Computed values

| crystal | space group | method | remark | bulk over shear modulus | longitudinal sound speed [km/s] | transverse sound speed [km/s] | mean sound speed [km/s] | Debye temperature [K] | minimum lattice thermal conductivity [W/(m K)] |
|---|---|---|---|---|---|---|---|---|---|
| Ti4GaSb | P4/mcc | r2SCAN | metallic, and in good metals electrons carry most of the heat | 1.61 | 5.84 | 3.40 | 3.77 | 429 | 1.0 |
| Hf2Pd2InBi | I-42d | r2SCAN | - | 2.26 | 4.14 | 2.19 | 2.45 | 261 | 0.61 |
| Ti2Fe4Ga3 | P-3m1 | r2SCAN | metallic, and in good metals electrons carry most of the heat | 2.14 | 5.20 | 2.79 | 3.11 | 393 | 1.1 |
| Rh2Ta9S6 | P-62m | r2SCAN | metallic, and in good metals electrons carry most of the heat | 2.61 | 4.41 | 2.22 | 2.49 | 280 | 0.70 |
| La4PTe2S | P2/m | r2SCAN+rVV10 | metallic, and in good metals electrons carry most of the heat | 1.82 | 4.46 | 2.51 | 2.79 | 268 | 0.55 |
| Ba4PdAs | P2/m | r2SCAN+rVV10 | metallic, and in good metals electrons carry most of the heat | 2.46 | 2.28 | 1.17 | 1.31 | 107 | 0.19 |
| Y3ZnS2 | Immm | r2SCAN | metallic, and in good metals electrons carry most of the heat | 1.66 | 5.42 | 3.13 | 3.48 | 368 | 0.82 |
| Y2NiPtAl4 | Amm2 | r2SCAN | metallic, and in good metals electrons carry most of the heat | 1.63 | 5.49 | 3.19 | 3.54 | 399 | 0.95 |
| Li3FeO4 | P2/c | r2SCAN+U | - | 1.34 | 7.58 | 4.63 | 5.11 | 756 | 2.3 |
| SnTeSe | C2/m | r2SCAN+rVV10 | - | 1.91 | 2.85 | 1.58 | 1.76 | 170 | 0.35 |
| Mg2RuSn | P63/mmc | r2SCAN | metallic, and in good metals electrons carry most of the heat | 2.34 | 4.97 | 2.59 | 2.90 | 322 | 0.79 |
| LaAu3Sc4O12 | Im-3 | r2SCAN | - | 2.07 | 6.40 | 3.47 | 3.87 | 502 | 1.4 |
| C10H10N2NaO4ReS2 | P-1 | r2SCAN+rVV10 | - | 2.15 | 3.32 | 1.78 | 1.99 | 269 | 0.79 |
| Nb6InSn | Amm2 | r2SCAN | metallic, and in good metals electrons carry most of the heat | 2.57 | 5.27 | 2.67 | 2.99 | 335 | 0.84 |
| ZrMoB2 | Amm2 | r2SCAN | metallic, and in good metals electrons carry most of the heat | 1.34 | 8.04 | 4.92 | 5.43 | 712 | 1.9 |
| MoNi12Zn3 | P4/mmm | r2SCAN | metallic, and in good metals electrons carry most of the heat | 2.26 | 5.95 | 3.14 | 3.51 | 468 | 1.4 |
| Fe2AlO4 | P4122 | r2SCAN+U | - | 2.56 | 7.87 | 3.99 | 4.47 | 612 | 1.9 |
| Mg3Ga2Al2 | Immm | r2SCAN | metallic, and in good metals electrons carry most of the heat | 2.57 | 5.15 | 2.61 | 2.92 | 329 | 0.82 |
| BaSr3 | P4/mmm | r2SCAN | metallic, and in good metals electrons carry most of the heat | 1.57 | 2.63 | 1.54 | 1.71 | 132 | 0.21 |
| NASICON-type Na4Zr2Ge3O12 | - | r2SCAN | - | 1.85 | 6.44 | 3.61 | 4.02 | 498 | 1.3 |
| MnAl5 | P-62m | r2SCAN | metallic, and in good metals electrons carry most of the heat | 1.35 | 6.64 | 4.05 | 4.47 | 541 | 1.4 |
| Mg7Zn5 | C2/m | r2SCAN | metallic, and in good metals electrons carry most of the heat | 2.18 | 4.76 | 2.54 | 2.83 | 320 | 0.78 |
| Ni9Cu2Ga | P4/mmm | r2SCAN | metallic, and in good metals electrons carry most of the heat | 2.44 | 5.84 | 3.01 | 3.37 | 453 | 1.3 |
| Y3AsO7 | Cmcm | r2SCAN | - | 1.78 | 7.52 | 4.26 | 4.74 | 610 | 1.7 |